| compound | space group | system | method | remark | result |
|---|---|---|---|---|---|
| orthorhombic VCa2O4(010) slab | #55 | 9.2 Å film | HSE | - | net moment 0.1 μB/atom |
| Ti2As | - | (001) surface slab, about 14 Å thick, with V for the outermost Ti | r²SCAN | - | theoretical band gap 0.0 eV |
| Zr2TiNbN4 | P-6m2 | neutral N vacancy (7-fold site), 72-atom cell, from the pure elements | r²SCAN | - | defect formation energy 3.0 eV |
| rhombohedral ReLi2O3 | #167 | vanadium incorporated on the rhenium sublattice, 1 in 8 | GGA-PBEsol | doubtful | density of states within about 0.4 eV of the Fermi level 0.248 states/eV per atom; spin polarisation near the Fermi level 21.64 %; net spin moment of the cell 3.873 μB; largest spin moment on one atom 1.324 μB |
| trigonal FeMgRb2H6(11-20) slab | #164 | 11.9 Å film | v2-sregTM | - | electron affinity 1.7 eV |
| trigonal GeSb4Se7 | #164 | chlorine incorporated on the selenium sublattice (site 3 of 4), 1 in 28 | r²SCAN+rVV10 | doubtful: the moment doesn't fit the electron count, so bands are partly filled on this k-mesh | net spin moment of the cell 0.623 μB; largest spin moment on one atom 0.041 μB |
| cubic RhNb15 | #221 | - | HISS | - | density of states within about 0.4 eV of the Fermi level 0.961 states/eV per atom |
| Hf5ZrN6 | Cm | neutral C interstitial, 36-atom cell | HSE | - | density of states within about 0.4 eV of the Fermi level 0.190 states/eV per atom |
| TaIrGe | F-43m | - | SG4 | - | hole mass (harmonic mean over directions) 0.654 m_e |
| hexagonal Co9Ir | #187 | palladium incorporated on the cobalt sublattice (site 1 of 5), 3.7% Pd | optB88-vdW | - | density of states within about 0.4 eV of the Fermi level 1.103 states/eV per atom; spin polarisation near the Fermi level -30.76 %; net spin moment of the cell 41.23 μB; largest spin moment on one atom 1.618 μB |
| RhNb | - | (001) surface slab, about 11 Å thick, with Zr for the outermost Nb | r²SCAN | - | work function 4.0 eV |
| tetragonal GaBa4(101) slab | #87 | 11.6 Å film | SCAN+rVV10 | - | density of states within about 0.2 eV of the Fermi level 1.166 states/eV per atom |